[LDA] polar orthorhombic ZrO₂ (space group 29) with cation-site Eu at 6.25% and compensating O vacancies on 1.56% of the O sublattice, stress-free, one Zr₃₀Eu₂O₆₃ SQS, monodomain, 1 = long axis, 3 = polarization direction with fluorite as the nonpolar reference (remark: not checked against measurements): C44 = 71 GPa, C55 = 75 GPa, C66 = 111 GPa
[r2SCAN+rVV10] polar orthorhombic (Pca21) HfO₂ with Ba on 3.12% of the cation sites and Ta on 6.25% of the cation sites, stress-free, one Hf₂₉Ta₂BaO₆₄ SQS, monodomain, 1 = long axis, 3 = polarization direction with fluorite as the nonpolar reference (remark: not checked against measurements): C44 = 93 GPa, C55 = 93 GPa, C66 = 132 GPa
[HSE06] Hf₀.₅Zr₀.₅O₂ in the polar orthorhombic (Pca2₁) phase with anion-site C (3.12%) and compensating vacancies on 3.12% of the O sites, stress-free, one Hf₁₆Zr₁₆C₂O₆₀ SQS, monodomain, 1 = long axis, 3 = polarization direction with fluorite as the nonpolar reference (remark: not checked against measurements): C44 = 79 GPa, C55 = 74 GPa, C66 = 107 GPa
[HSE06] polar orthorhombic (Pca21) HfO₂ with Y on 9.38% of the cation sites and V on 9.38% of the cation sites, stress-free, one Hf₂₆Y₃V₃O₆₄ SQS, monodomain, 1 = long axis, 3 = polarization direction with fluorite as the nonpolar reference (remark: not checked against measurements; the polar phase is strongly distorted): C44 = 56 GPa, C55 = 11 GPa, C66 = 69 GPa
[r2SCAN] polar orthorhombic ZrO₂ (space group 29) with cation-site Nd at 6.25% and compensating O vacancies on 1.56% of the O sublattice, (001) film, 0% biaxial strain, Zr₃₀Nd₂O₆₃ SQS cell, single domain, axis 1 = long axis, axis 3 ∥ P (fluorite reference) (remark: not checked against measurements): C44 = 80 GPa, C55 = 70 GPa, C66 = 103 GPa
[r2SCAN] polar orthorhombic (Pca21) HfO2 with N on 1.56% of the anion sites and H on 1.56% of the anion sites, stress-free, Hf32O62NH cell, single domain, axis 1 the long one and 3 along the polarization as counted from fluorite (remark: not checked against measurements): C44 = 94 GPa, C55 = 93 GPa, C66 = 133 GPa
[r2SCAN+rVV10] La:HfO₂ (polar Pca2_1, 12.5% cation substitution, adjacent cation planes ⊥ a filled in sequence, compensating vacancies on 3.12% of O sites), cell and ions relaxed to zero stress, Hf₂₈La₄O₆₂ cell, single-domain state, 1 along the long axis, 3 along P measured from the fluorite phase (remark: not checked against measurements): C44 = 77 GPa, C55 = 75 GPa, C66 = 98 GPa
[r2SCAN+rVV10] Pca2₁ HfO₂ with 12.5% Y on cation sites and compensating vacancies on 3.12% of O sites, dopants filling adjacent cation planes perpendicular to the b axis in turn, cell and ions relaxed to zero stress, Hf₂₈Y₄O₆₂ cell, single-domain state, 1 along the long axis, 3 along P measured from the fluorite phase (remark: not checked against measurements): C44 = 82 GPa, C55 = 71 GPa, C66 = 107 GPa
[LDA] polar orthorhombic (Pca21) Hf₀.₅Zr₀.₅O₂ with Sc on 12.5% of the cation sites and W on 6.25% of the cation sites, stress-free, one Hf₁₃Zr₁₃Sc₄W₂O₆₄ SQS, monodomain, 1 = long axis, 3 = polarization direction with fluorite as the nonpolar reference (remark: not checked against measurements): C44 = 87 GPa, C55 = 88 GPa, C66 = 126 GPa
[r2SCAN+rVV10] polar orthorhombic (Pca21) Hf0.75Zr0.25O2 with Si on 6.25% of the cation sites, stress-free, one quasi-random Hf23Zr7Si2O64 cell, single domain, axis 1 the long one and 3 along the polarization as counted from fluorite (remark: not checked against measurements): C44 = 86 GPa, C55 = 46 GPa, C66 = 103 GPa
[LDA] polar orthorhombic (Pca21) HfO₂ with Al on 6.25% of the cation sites and W on 3.12% of the cation sites, stress-free, one Hf₂₉Al₂WO₆₄ SQS, monodomain, 1 = long axis, 3 = polarization direction with fluorite as the nonpolar reference (remark: not checked against measurements): C44 = 90 GPa, C55 = 89 GPa, C66 = 128 GPa
[LDA] polar orthorhombic HfO₂ (space group 29) with cation-site Eu at 18.8% and compensating O vacancies on 4.69% of the O sublattice, stress-free, one Hf₂₆Eu₆O₆₁ SQS, monodomain, 1 = long axis, 3 = polarization direction with fluorite as the nonpolar reference (remark: not checked against measurements; the polar phase is strongly distorted; a more distorted form of the stress-free polar phase is lower): C44 = 71 GPa, C55 = 65 GPa, C66 = 69 GPa
[r2SCAN] polar orthorhombic Hf₀.₇₅Zr₀.₂₅O₂ (space group 29) with cation-site Sc at 12.5% and compensating O vacancies on 3.12% of the O sublattice, stress-free, one Hf₂₁Zr₇Sc₄O₆₂ SQS, monodomain, 1 = long axis, 3 = polarization direction with fluorite as the nonpolar reference (remark: not checked against measurements): C44 = 72 GPa, C55 = 58 GPa, C66 = 93 GPa
[PBEsol] polar orthorhombic Hf₀.₅Zr₀.₅O₂ (space group 29) with cation-site Tb at 6.25% and compensating O vacancies on 1.56% of the O sublattice, stress-free, one Hf₁₅Zr₁₅Tb₂O₆₃ SQS, monodomain, 1 = long axis, 3 = polarization direction with fluorite as the nonpolar reference (remark: not checked against measurements): C44 = 81 GPa, C55 = 77 GPa, C66 = 111 GPa
[LDA] polar orthorhombic (Pca21) Hf₀.₂₅Zr₀.₇₅O₂ with Ti on 3.12% of the cation sites, stress-free, one Zr₂₄Hf₇TiO₆₄ SQS, monodomain, 1 = long axis, 3 = polarization direction with fluorite as the nonpolar reference (remark: not checked against measurements): C44 = 88 GPa, C55 = 93 GPa, C66 = 133 GPa
[LDA] polar orthorhombic (Pca21) Hf₀.₅Zr₀.₅O₂ with Gd on 12.5% of the cation sites and F on 6.25% of the anion sites, stress-free, one Hf₁₄Zr₁₄Gd₄O₆₀F₄ SQS, monodomain, 1 = long axis, 3 = polarization direction with fluorite as the nonpolar reference (remark: not checked against measurements): C44 = 84 GPa, C55 = 86 GPa, C66 = 119 GPa
[LDA] polar orthorhombic (Pca21) Hf₀.₅Zr₀.₅O₂ with Sr on 3.12% of the cation sites and Ta on 6.25% of the cation sites, stress-free, one Zr₁₅Hf₁₄Ta₂SrO₆₄ SQS, monodomain, 1 = long axis, 3 = polarization direction with fluorite as the nonpolar reference (remark: not checked against measurements): C44 = 89 GPa, C55 = 94 GPa, C66 = 133 GPa